Computed values

With r2SCAN, we obtain for the fcc Cu Σ13 (510)[001] symmetric tilt grain boundary containing Al (substituting for Cu 1.9 Å from the boundary plane, one solute atom per 0.98 nm²) (remark: this method missed its lab check) a segregation energy relative to a substitutional site in bulk Cu (negative = favorable segregation) of -0.03 eV.
With r2SCAN, we obtain for Ru segregated to the coincidence interface between Cu(111) and Ti(0001) (substituting on the most compressed Cu site, one solute atom per 0.66 nm², matched at 4:3 surface cells, rotated by 30°, Ti strained by -0.6% and -0.6%) (remark: not checked against measurements; an idealized interface, with no sites tried inside the Ti) a segregation energy relative to a substitutional site in bulk Cu (negative = favorable segregation) of -0.01 eV.